crystal & space group & system & theory & calculated minimum direct energy gap [eV] & E$_{strained}$ − E$_{unstrained}$ [meV atom⁻¹] & avg. in-plane stress (+ = tension) [GPa] \\
\hline
trigonal SnCd$_3$STe$_3$ & P3m1 & biaxially strained by -1.6% in the (11$\bar{2}$0) plane & HSE06 & 1.884 & 2.840 & -0.745 \\